First-principles data

Q: What does LAK on r2SCAN geometries give for a Ga atom (bonded to 4 O; 3.77 Å from the defect) at an O vacancy holding two H (charge +2; as one H on metal and a hydroxyl; the missing O was bonded to 2 In and 1 Ga; nearest metals Ga at 1.8 Å, In at 2.3 Å, In at 2.9 Å, In at 3.7 Å and Ga at 3.7 Å) in amorphous In-Ga oxide (In:Ga = 1:1) (remark: such values missed their lab check; a learned potential made the glass)?
A: The C_Q(⁷¹Ga) is -20.8 MHz.

Q: What does LAK on r2SCAN geometries give for a Ga atom (bonded to 5 O; 3.56 Å from the defect) at an O vacancy holding one H (charge -1; as H on metal; the missing O was bonded to 2 Ga and 1 Zn; nearest metals Ga at 1.4 Å, Zn at 1.8 Å, Ga at 2.2 Å, Ga at 3.1 Å and Ga at 3.2 Å) in amorphous gallium-zinc oxide (2:1 Ga:Zn) (remark: such values missed their lab check; a learned potential made the glass; metals trap two of the electrons)?
A: The C_Q(⁷¹Ga) is 14.7 MHz.

Task: estimate the HSE06 on r2SCAN geometries result for a Ga atom (bonded to 4 O at 1.81 to 1.89 Å) in non-crystalline In–Ga–Zn oxide with [In]:[Ga]:[Zn] = 2:1:3 (no defects, quench #4) (remark: such values missed their lab check; a learned potential made the glass).
Answer: C_Q(⁷¹Ga) 15.9 MHz

Q: What does LAK on r2SCAN geometries give for a Ga atom (bonded to 5 O; to 4 O without the defect; 3.46 Å from the defect) at an O vacancy (charge +2; the missing O was bonded to 1 In and 2 Ga; nearest metals In at 1.8 Å, Ga at 2.2 Å, Ga at 2.5 Å, In at 3.2 Å and Ga at 3.5 Å) in non-crystalline In–Ga–Zn oxide with [In]:[Ga]:[Zn] = 1:4:1 (remark: such values missed their lab check; a learned potential made the glass; includes a lasting rearrangement of the glass)?
A: The C_Q(⁷¹Ga) is 22.2 MHz.

Q: What does r2SCAN give for a Ga atom (bonded to 5 O; 3.98 Å from the defect) at an O vacancy (charge 0; the missing O was bonded to 1 Ga and 3 Zn; nearest metals Zn at 1.5 Å, Zn at 1.6 Å, Zn at 1.9 Å, Ga at 1.9 Å and Zn at 3.7 Å) in amorphous Ga-Zn oxide (Ga:Zn = 1:1) (remark: such values missed their lab check; a learned potential made the glass)?
A: The C_Q(⁷¹Ga) is 18.4 MHz and the quadrupolar asymmetry is 0.74.

Q: What does HSE06 on r2SCAN geometries give for a Ga atom (bonded to 5 O; 3.56 Å from the defect) at interstitial H (charge +1; as a hydroxyl; nearest metals Ga at 2.3 Å, Ga at 2.4 Å, In at 2.8 Å, Ga at 3.0 Å and Ga at 3.0 Å) in amorphous In-Ga oxide (In:Ga = 1:2) (remark: such values missed their lab check; a learned potential made the glass; the sign means little, as η is near 1)?
A: The C_Q(⁷¹Ga) is -9.6 MHz.

Q: What does HSE06 on r2SCAN geometries give for a Ga atom (bonded to 5 O at 1.81 to 2.27 Å) in amorphous In-Ga oxide (In:Ga = 1:5) (defect-free, quenched sample 5) (remark: such values missed their lab check; a learned potential made the glass)?
A: The C_Q(⁷¹Ga) is 24.3 MHz.

Task: estimate the r2SCAN result for a Ga atom (bonded to 4 O; 3.31 Å from the defect) at an O vacancy with one H 2.2 Å away (charge -1; as H on metal; the missing O was bonded to 2 Ga and 1 Zn; the metals nearest to the vacant site are Ga at 1.6 Å, Ga at 1.7 Å, Zn at 2.4 Å, Ga at 3.0 Å and Ga at 3.1 Å) in amorphous gallium-zinc oxide (5:1 Ga:Zn) (remark: such values missed their lab check; a learned potential made the glass; metals trap two of the electrons).
Answer: C_Q(⁷¹Ga) 18.2 MHz and quadrupolar asymmetry 0.19

Q: What does r2SCAN give for a Ga atom (bonded to 5 O at 1.82 to 2.19 Å) in amorphous In-Ga oxide (In:Ga = 2:1) (defect-free, quenched sample 3) (remark: such values missed their lab check; a learned potential made the glass)?
A: The C_Q(⁷¹Ga) is -26.7 MHz and the quadrupolar asymmetry is 0.59.

Task: estimate the r2SCAN result for a Ga atom (bonded to 4 O; 3.81 Å from the defect) at an O vacancy holding one H (charge +1; as H on metal; the missing O was bonded to 3 Ga; nearest metals Ga at 1.9 Å, Ga at 2.0 Å, Ga at 2.4 Å, Ga at 2.8 Å and Ga at 3.6 Å) in amorphous Ga2O3 (remark: such values missed their lab check; a learned potential made the glass).
Answer: C_Q(⁷¹Ga) 28.2 MHz and quadrupolar asymmetry 0.71

Q: What does HSE06 on r2SCAN geometries give for a Ga atom (bonded to 4 O at 1.84 to 1.89 Å) in non-crystalline In–Ga–Zn oxide with [In]:[Ga]:[Zn] = 3:2:1 (no defects, quench #6) (remark: such values missed their lab check; a learned potential made the glass)?
A: The C_Q(⁷¹Ga) is -8.6 MHz.

Task: estimate the r2SCAN result for a Ga atom (bonded to 4 O at 1.82 to 1.90 Å) in amorphous indium-gallium oxide (3:1 In:Ga) (no defects, quench #5) (remark: such values missed their lab check; a learned potential made the glass).
Answer: C_Q(⁷¹Ga) -10.2 MHz and quadrupolar asymmetry 0.76